Calculated properties

BaZnOTe (Cmcm) by HSE06 -> calculated band gap 2.39 eV
barium metavanadate (C222) by r2SCAN -> volume 15.8 Å³/atom
spinel zinc gallium oxide (Fd-3m) by r2SCAN -> calculated band gap 3.17 eV
MnH2P2O7 (C2/c) by r2SCAN+U -> magnetic moment 0.00 μB/atom
In3AlP4 (I-42m) by r2SCAN -> shear modulus 38 GPa, Young's modulus 97 GPa
PdAu2Se (Cmcm), face: (0 0 1) by r2SCAN (remark: on (001)) -> potential of zero charge in r2SCAN 0.48 V, double layer's capacitance in r2SCAN 12.5 μF/cm²
TiNb2 (C2/m), (001) surface by r2SCAN -> surface energy 2.04 J/m2
Mg31AuC48 (Cm) by r2SCAN -> largest atomic moment 0.17 μB, magnetisation 0.00 T, lead of parallel spins over the best other order -1 meV per magnetic atom
Hf2AuAl3 (R-3m) by r2SCAN -> formation energy -0.59 eV/atom
Heusler Fe2VAl by r2SCAN+rVV10 -> magnetic moment 0.00 μB/atom
SnGe3 (P-4m2) by PBEsol -> bulk modulus 58 GPa
Ag2HgSnSe3S (Cm), neutral v_Ag defect by r2SCAN+rVV10 -> change of the net moment by a vacancy 0.00 μB